CaAl2Si2-type BaCd2As2, temperature: 300, doping: 20 by r2SCAN's bands with HSE06's correction to the gap (with spin-orbit coupling) -> calculated E_g with SOC (negative values indicate band overlap) 0.83 eV
CuInSnSe4 (I-4), temperature: 300, doping: 20 by r2SCAN's bands with HSE06's correction to the gap (with spin-orbit coupling) -> calculated E_g with SOC (negative values indicate band overlap) 1.38 eV